DFT results

Cr2 Ga1 K1 O8 (space group C2/m, monoclinic) was studied in r²SCAN, where its wavenumber ν̃ of the most intense IR line equals 860 cm-1, its intensity of the strongest infrared line equals 2572 km/mol, its total IR intensity equals 7784 km/mol and its highest longitudinal-optic (LO) polar mode frequency equals 1048 cm-1.